Simulation summary

Q: What does HISS give for Zn on In's site near the interface of amorphous HfO2 on amorphous In2O3 (3.1 Å into the amorphous In2O3 from interface 1) (remark: one site in one model; includes a wider rearrangement of the stack; involves a charge at which the stack's own anions bond to each other; the same calculation in HSE06 missed its lab check)?
A: The +1/-1 trap level above the valence band edge of amorphous In2O3 is 1.89 eV.